DFT results

Ba2SrCaAu (P4/mmm, #123) by r2SCAN -> formation enthalpy -0.3 eV atom⁻¹
BaSr2O3 (Immm, #71) by LDA -> formation enthalpy -3.0 eV atom⁻¹
B3N2P (C222) by PBEsol -> formation enthalpy -0.6 eV atom⁻¹
Lu2Pb2O7 (Fd-3m, #227) by optB88-vdW (remark: doubtful: it includes the strain energy of another functional's geometry) -> formation enthalpy -2.3 eV atom⁻¹
TaNbMoAl (P4mm) by HSE06 -> formation enthalpy -0.2 eV atom⁻¹
CuZn3Te4 (P-43m) by LDA (remark: doubtful: it includes the strain energy of another functional's geometry) -> formation enthalpy -0.3 eV atom⁻¹
Ta2SiC (Immm, #71) by OFR2 -> formation enthalpy -0.2 eV atom⁻¹
Sr2CaInO (P4/mmm, #123) by WC -> formation enthalpy -1.4 eV atom⁻¹
HgIn2PbBr4 (C2/m, #12) by PET-OMat-S (machine-learned potential) -> formation enthalpy -0.8 eV atom⁻¹
Sn2PtS4Se2 (C2/m, #12) by PET-OMat-S+D3(BJ) (machine-learned potential) -> formation enthalpy -0.5 eV atom⁻¹
ZnSb2Te (R3m, #160) by rev-vdW-DF2 -> formation enthalpy -0.1 eV atom⁻¹
Hg5Se2Te3 (R3m, #160) by PET-OMAD-S+D3(BJ) (machine-learned potential) -> formation enthalpy -0.1 eV atom⁻¹
BaSr7Sn16 (Pm) by optB88-vdW (remark: doubtful: it includes the strain energy of another functional's geometry) -> formation enthalpy -0.5 eV atom⁻¹
PbSi4C3Ge2 (Cm, #8) by PBEsol -> formation enthalpy 0.3 eV atom⁻¹
HfGe2TiO8 (Imm2) by LAK (remark: doubtful: it includes the strain energy of another functional's geometry) -> formation enthalpy -2.7 eV atom⁻¹
HfMoVN3 (Imm2, #44) by RPA@r²SCAN (remark: doubtful: it includes the strain energy of another functional's geometry) -> formation enthalpy -1.0 eV atom⁻¹
Au3Sn6Bi2Sb (C2/m, #12) by r2SCAN -> formation enthalpy 0.0 eV atom⁻¹
MoCuNi2 (I4/mmm, #139) by PET-OMat-S (machine-learned potential) -> formation enthalpy 0.1 eV atom⁻¹
BaIr2Sb2 (I4/mmm, #139) by rev-vdW-DF2 -> formation enthalpy -0.4 eV atom⁻¹
AuAsS2 (Pm) by r²SCAN+D3(BJ) -> formation enthalpy 0.0 eV atom⁻¹
GeMoO4 (I41md, #109) by BLYP (remark: doubtful: it includes the strain energy of another functional's geometry) -> formation enthalpy -1.6 eV atom⁻¹
Ta3Mo2WB6 (C2, #5) by PBEsol -> formation enthalpy -0.7 eV atom⁻¹
TaWN (P31m, #157) by HSE06 (remark: doubtful: it includes the strain energy of another functional's geometry) -> formation enthalpy -0.5 eV atom⁻¹
Zn2Ge (Fm-3m, #225) by WC -> formation enthalpy 0.2 eV atom⁻¹
Ti5Ga (Cmmm, #65) by HSE06 -> formation enthalpy -0.2 eV atom⁻¹
Cs2MoOBr5 (I4mm, #107) by mBEEF -> formation enthalpy -1.6 eV atom⁻¹
Cu2MnSnTeSe3 (Cm, #8) by SevenNet-0 (machine-learned potential) -> formation enthalpy -0.3 eV atom⁻¹
BaZnBO3F (P-6, #174) by r²SCAN+D3(BJ)-ATM -> formation enthalpy -2.8 eV atom⁻¹
Zr2CuAs4 (P-4m2, #115) by OFR2 -> formation enthalpy -0.8 eV atom⁻¹
Cd2Hg2ZnS5 (R3m, #160) by PET-MAD-S 1.6 (machine-learned potential) -> formation enthalpy -0.6 eV atom⁻¹
Al2SeS (Pmn21, #31) by r²SCAN+D3(BJ) -> formation enthalpy -0.9 eV atom⁻¹
ZrCu2Ge (P63/mmc, #194) by r2SCAN -> formation enthalpy -0.4 eV atom⁻¹